DFT results

* ordered PbS0.75Se0.25 (P-1), neutral Se on the S site (Se_S) (site 2 of 4), 32-atom host supercell, chemical potentials taken from the elemental phases: HSE06 (remark: doubtful: it includes the strain energy of another functional's geometry) E_f -0.1 eV
* SnCuSbSe3 (P21/m), neutral Sb vacancy (V_Sb), 24-atom host supercell, chemical potentials taken from the elemental phases: r2SCAN+SOC (remark: doubtful: it includes the strain energy of another functional's geometry) E_f 0.5 eV
* TaGaO4 (I41md), neutral Ta on the Ga site (Ta_Ga), 48-atom host supercell, chemical potentials taken from the elemental phases: HSE06 E_f -1.3 eV
* CdNa2Br4 (Cmmm), neutral Br vacancy (V_Br) (4-fold site), 28-atom host supercell, chemical potentials taken from the elemental phases: PET-MAD-S 1.6 (machine-learned potential) E_f 2.6 eV
* AlZn3Pt4Sr2 (P-4m2), neutral Zn on the Pt site (Zn_Pt) (site 1 of 3), 40-atom host supercell, chemical potentials taken from the elemental phases: AM05 (remark: doubtful: it includes the strain energy of another functional's geometry) E_f 1.1 eV
* Co4ScMgB4 (P4/mmm), neutral Co on the B site (Co_B) (site 1 of 2), 40-atom host supercell, chemical potentials taken from the elemental phases: PBEsol E_f 1.9 eV
* Sr3Mg9Zn2 (Immm), neutral Mg-on-Zn antisite, 42-atom cell, from the pure elements: SevenNet-0 (machine-learned potential) E_f 0.3 eV
* Mg2Zn5Te7 (Imm2), neutral Te vacancy (site 4 of 4), 28-atom cell, from the pure elements: HSE06 (remark: doubtful: it includes the strain energy of another functional's geometry) E_f 3.5 eV
* GaNb4C2 (R-3m), neutral Nb vacancy (V_Nb) (site 2 of 2), 28-atom host supercell, chemical potentials taken from the elemental phases: PBEsol E_f 3.7 eV
* BiKS2 (P-3m1), neutral Bi on the S site (Bi_S), 36-atom host supercell, chemical potentials taken from the elemental phases: r2SCAN E_f 3.0 eV
* GaAl5As3Sb3 (Pm), neutral As-on-Al antisite (site 3 of 5), 48-atom cell, from the pure elements: HSE06 E_f 2.3 eV
* GeSi3C3Sn (P3m1), neutral Ge interstitial (Ge_i), 48-atom host supercell, chemical potentials taken from the elemental phases: PBEsol (remark: doubtful: the cells may differ in a second way, such as a distortion that only some of them made, so their differences needn't come from the stated change) E_f -1.4 eV